- Fe2AlO4 spinel: r²SCAN net moment 1.3 μB per atom
- Lu2YPt2 (C2/m): r²SCAN net moment 0.0 μB per atom